Calculated properties

Formula  System  Method  Remark  non-dissociative adsorption energy (negative if bound) [eV]
surface-chlorinated (-111)-oriented monoclinic HfO2 carrying 2.3 terminally bound and 6.9 bridge-bonded Cl per nm²  MoO2Cl2 adsorbed, slab cell with a surface area of 1.31 nm²  optB88-vdW//r²SCAN+rVV10  not checked against measurements; includes the strain of a crowded layer  -0.53